First-principles data

| formula | space group | functional | remark | elastic stiffness coefficient c11 [GPa] | elastic stiffness coefficient c12 [GPa] | elastic stiffness coefficient c13 [GPa] | elastic stiffness coefficient c33 [GPa] | elastic stiffness coefficient c44 [GPa] |
|---|---|---|---|---|---|---|---|---|
| ZrSiC2 | R3m, #160 | GGA-PBEsol | doubtful: the cell is unstable against strain in DFT | 283.3 | 94.07 | 98.30 | 363.1 | -17.62 |